At the PBEsol level, tetragonal intermetallic Zr₂CrZn (space group P4/mmm) shows an electronic DOS in a window of about ±0.4 eV centered on the Fermi energy of 1.108 states/eV per atom.